DFT results

tetragonal KAlF4 in I-4m2 / PBEsol+SOC / hole conductivity effective mass (directional harmonic mean) 4.010 m0
orthorhombic In2ClI in Amm2 / GLLB-SC / hole conductivity effective mass (directional harmonic mean) 0.334 m0
hexagonal SiC in P-6m2, [1-100] axis strained uniaxially by -2% / LAK (remark: doubtful) / hole conductivity effective mass (directional harmonic mean) 0.830 m0; vs experiment: unstrained SiC (α, P63mc): hole mass 1 m_e (weighted average)
monoclinic CdSnO3 in Cm / DFT (PBE) (remark: doubtful) / hole conductivity effective mass (directional harmonic mean) 0.360 m0
MgO in Fm-3m, +1.5% uniaxial strain along [110] / DFT (PBE) / hole conductivity effective mass (directional harmonic mean) 0.840 m0 / energy relative to the unstrained structure 1.805 meV/atom / uniaxial normal stress (compression negative) 4.215 GPa
GaAlP2 in Pmc21 / GLLB-SC / hole conductivity effective mass (directional harmonic mean) 0.388 m0
hexagonal WMo3Te8 in P-6m2, [0001] axis strained uniaxially by +2% / rev-vdW-DF2 / hole conductivity effective mass (directional harmonic mean) 0.646 m0 / energy relative to the unstrained structure 1.103 meV/atom / uniaxial normal stress (compression negative) 0.744 GPa
monoclinic K2SnCSiO7 in P2_1/m / DFT (PBEsol) (remark: doubtful) / hole conductivity effective mass (directional harmonic mean) 7.628 m0
monoclinic Rb4Pd3Ni3S8 in C2 / DFT (PBEsol) (remark: doubtful) / hole conductivity effective mass (directional harmonic mean) 3.425 m0
orthorhombic SnGe2SiO8 in Cmm2, biaxially strained by -2% in the (001) plane / DFT (PBE) / hole conductivity effective mass (directional harmonic mean) 1.371 m0 / energy relative to the unstrained structure 9.522 meV/atom / direction-averaged in-plane stress σ_ip (positive for tension) -7.501 GPa
HfZrO4 in P21/m, +0.5% uniaxial strain along [100] / DFT (LDA) (remark: doubtful) / hole conductivity effective mass (directional harmonic mean) 1.191 m0
Suzuki phase Na6MnCl8, [110] axis strained uniaxially by -1.5% / DFT (PBEsol) (remark: doubtful) / hole conductivity effective mass (directional harmonic mean) 3.678 m0
InAlP2 in P3m1 / DFT (PBEsol) / hole conductivity effective mass (directional harmonic mean) 0.298 m0
rhombohedral AlIn3O6 in R3, biaxially strained by -3% in the (10-10) plane / DFT (PBE) (remark: doubtful) / hole conductivity effective mass (directional harmonic mean) 1.980 m0
tetragonal BAlN2 in P-4m2, biaxially strained by -0.5% in the (001) plane / PBE+D3(BJ) (remark: doubtful) / hole conductivity effective mass (directional harmonic mean) 0.721 m0
rhombohedral Li2TaNbO6 in R3, +0.75% shear, axes [11-20] and [0001] / DFT (LDA) / hole conductivity effective mass (directional harmonic mean) 1.862 m0